| formula | space group | theory | average interband contribution to Im(ε) in the 800–2500 nm range |
|---|---|---|---|
| Eu2PBr | R-3m | r2SCAN+rVV10 | 7.8 |
| NiBi3Te | P21/m | r2SCAN+rVV10 | 33 |
| SrRhAl4 | Pmma, #51 | DFT-r2SCAN | 14 |
| Ti3Cu2Ga4 | C2/m | DFT-r2SCAN | 31 |